Calculated properties

formula, symmetry, case, theory, result, experiment
Be4GeTe5, P3m1, -, HSE06 hybrid DFT, calculated band-gap energy 1.61 eV, -
TaIrSn, F-43m, temperature: 300, Boltzmann equation in r2SCAN, "isotropic average of the lattice thermal conductivity at 300 K at the r2SCAN level 21.5 W/(m K); 300 K lattice thermal conductivity (LTC) in the lowest-κ direction from r2SCAN Boltzmann transport calculations 21.47 W/(m K); ratio of maximum to minimum directional lattice thermal conductivity at 300 K from the Boltzmann transport equation with the r2SCAN functional 1.00; average phonon broadening relative to mode frequency at 300 K from the BTE with the r2SCAN functional 0.31 %; relative coherence contribution to the lattice thermal conductivity at 300 K (BTE, r2SCAN) 0.28 %", -
monoclinic Fe₂Se₃S, "P2₁, no. 4", "(011) slab, spin-paired calculation", r2SCAN+rVV10, surface energy per unit area 1.38 J m-2, -
NaBiFeTaO6, R3, -, r2SCAN+U, formation energy -2.22 eV per atom, -
InGaAl2Bi3As, Cm, -, r2SCAN meta-GGA, density 6.28 g/cm^3; energy above the convex hull of competing phases 85 meV per atom; atomisation energy per atom 2.87 eV per atom; total density of states (TDOS) at E_F 0.01 per eV per atom, -
orthorhombic Cs₅GeSb₂As, "Pnma, no. 62", -, HSE06 hybrid DFT, calculated band-gap energy 0.98 eV, -
tetragonal ZnNiMg₂Ge₂, "P-4m2, no. 115", -, GGA-PBEsol, formation energy -0.26 eV per atom, -
wurtzite AlSb, -, "temperature: 300, bands: hse06, carriers: holes, doping: 19", "AMSET (r2SCAN's bands fitted to HSE06's, with spin-orbit coupling)", "μ_p at 300 K from AMSET 628 cm2/V·s; second-best-axis μ_p at 300 K computed with AMSET 818 cm2/V·s; fraction of hole scattering due to polar phonons in the pure crystal at 300 K 88 %; polar optical phonon scattering rate of holes in the pure crystal at 300 K 6.9 per ps; hole drift mobility μ computed using AMSET at a carrier density of 10¹⁹ cm⁻³ and 300 K 174 cm2/V·s; σ (p = 10¹⁹ cm⁻³, 300 K, AMSET) 279 S/cm", "AlSb (ZnS type, F-43m): hole mobility = 420 cm²/(V s)"
rhombohedral LuOBr, "R-3m, no. 166", -, r2SCAN+rVV10, modulus of rigidity 24 GPa; tensile modulus 60 GPa, -
orthorhombic Ru₂NbTi, "Cmmm, no. 65", (130) slab, r2SCAN meta-GGA, work function φ 4.04 eV, -
hexagonal In₃PO₄, "P6₃, no. 173", -, r2SCAN+rVV10, density 5.29 g/cm^3; energy above the convex hull of competing phases 66 meV per atom; atomisation energy per atom 4.53 eV per atom, -
orthorhombic GaCd₂F₇, "Pnma, no. 62", -, DD-r2SCANH with spin-orbit coupling, calculated band-gap energy 8.77 eV, -